Simulation summary

SrZn (Cmcm) | PBEsol | average volume per atom: 30.1 Å³/atom